DFT results

According to r2SCAN, the NaNiO<sub>2</sub> (010) surface [P2<sub>1</sub>/c, monoclinic] (4.5 Å thin film) has a mean distance to the nearest neighbour of 1.970 Å, a distance between the film's outermost nuclei of 3.381 Å and a shortest distance between two atoms of 1.832 Å. According to r2SCAN, the (11-20) surface of V4ZnAlC2 [P-6m2] (4.3 Å film) has a mean distance to the nearest neighbour of 2.102 Å, a distance between the film's outermost nuclei of 2.935 Å and a shortest distance between two atoms of 1.929 Å. According to r2SCAN, the Na<sub>2</sub>AgPO<sub>4</sub> (100) surface [I-42m, tetragonal] (12.1 Å thin film) has a mean distance to the nearest neighbour of 1.797 Å, a distance between the film's outermost nuclei of 11.40 Å and a shortest distance between two atoms of 1.525 Å. According to r2SCAN, the PdAuSn (110) surface [I4mm, tetragonal] (10.0 Å thin film) has a mean distance to the nearest neighbour of 2.771 Å, a distance between the film's outermost nuclei of 7.866 Å and a shortest distance between two atoms of 2.696 Å. At the r2SCAN level, the NbSn<sub>2</sub> (001) surface [I4/mmm, tetragonal] (4.6 Å thin film) shows a mean distance to the nearest neighbour of 2.921 Å, a distance between the film's outermost nuclei of 2.899 Å and a shortest distance between two atoms of 2.899 Å. According to r2SCAN, the Zr<sub>2</sub>Ni<sub>4</sub>InGa (10-10) surface [P-3m1, trigonal] (7.2 Å thin film) has a mean distance to the nearest neighbour of 2.426 Å, a distance between the film's outermost nuclei of 5.847 Å and a shortest distance between two atoms of 2.306 Å. At the r²SCAN+rVV10 level, a free-standing 2D crystal of NbW<sub>2</sub>S<sub>3</sub>Te<sub>3</sub> [Cm, monoclinic] (2 monolayers) shows a mean distance to the nearest neighbour of 2.507 Å, a height between the outermost atoms of 10.67 Å and a mean spacing of the layers of 6.824 Å. According to r2SCAN, the (100) surface of Zr3CP [Cmcm] (6.9 Å film) has a mean distance to the nearest neighbour of 2.306 Å, a distance between the film's outermost nuclei of 5.189 Å and a shortest distance between two atoms of 2.192 Å. According to r2SCAN, the V<sub>3</sub>Mo<sub>2</sub>Rh (110) surface [P4/mmm, tetragonal] (4.3 Å thin film) has a mean distance to the nearest neighbour of 2.461 Å, a distance between the film's outermost nuclei of 2.020 Å and a shortest distance between two atoms of 2.451 Å. According to r2SCAN, the (11-20) surface of HfTiNi2 [R-3m] (4.1 Å film) has a mean distance to the nearest neighbour of 2.367 Å, a distance between the film's outermost nuclei of 2.388 Å and a shortest distance between two atoms of 2.346 Å. At the r2SCAN level, the TiWNi<sub>2</sub>Si<sub>2</sub> (010) surface [P2<sub>1</sub>/m, monoclinic] (9.0 Å thin film) shows a mean distance to the nearest neighbour of 2.345 Å, a distance between the film's outermost nuclei of 7.646 Å and a shortest distance between two atoms of 2.221 Å. According to HSE06, the alpha-ThCl<sub>4</sub> (100) surface (12.9 Å thin film) has a mean distance to the nearest neighbour of 2.724 Å, a distance between the film's outermost nuclei of 13.83 Å and a shortest distance between two atoms of 2.540 Å. At the PBEsol level, a (11-20)-oriented film of Mn<sub>2</sub>ZnC (approximately 8 Å thick, indexed in the ordered unit cell, with Cr on the outermost Mn sites) shows a mean distance to the nearest neighbour of 2.053 Å, a height between the outermost atoms of 7.156 Å and a distance from a replaced site to the nearest atom of the rest of the film of 1.860 Å. At the r2SCAN level, the Au<sub>2</sub>In<sub>3</sub> (0001) surface [P6<sub>3</sub>/mmc, hexagonal] (13.2 Å thin film) shows a mean distance to the nearest neighbour of 2.788 Å, a distance between the film's outermost nuclei of 11.25 Å and a shortest distance between two atoms of 2.741 Å. At the HSE06 level, the Rb<sub>2</sub>ReCl<sub>6</sub> (111) surface [Fm-3m, cubic] (11.5 Å thin film) (remark: not the ground state) shows a mean distance to the nearest neighbour of 2.616 Å, a distance between the film's outermost nuclei of 8.618 Å and a shortest distance between two atoms of 2.353 Å. At the PBEsol level, the BaDy<sub>2</sub>NiO<sub>5</sub> (100) surface [Immm, orthorhombic] (7.5 Å thin film) shows a mean distance to the nearest neighbour of 2.170 Å, a distance between the film's outermost nuclei of 6.221 Å and a shortest distance between two atoms of 1.934 Å.